| Crystal | Space group | Case | Theory | Remark | Isotropic ²⁹Si hyperfine coupling a [MHz] | Axial ²⁹Si hyperfine coupling b (A∥ = a + 2b) [MHz] |
|---|---|---|---|---|---|---|
| Si | - | Ag on a lattice site, charge -2, spin 1/2, about C1 symmetry, nucleus: Si with 4 Si at 2.36 to 2.37 Å, 5.84 Å from the atom with the most spin | HSE06 hybrid DFT | rough, as it's sensitive to the k-mesh; the isotropic part lacks core polarization | -24.2 | -3.68 |
| 4H-SiC | #186 | interstitial Ni atom, 4H polytype, charge +2, spin 1, about C3v symmetry, nucleus: Si with 4 C at 1.85 to 1.94 Å and 1 Ni at 2.56 Å, 2.56 Å from the atom with the most spin, mean of 3 alike | DD-PBE0 on HSE06 geometries | the isotropic part lacks core polarization | -3.69 | -0.92 |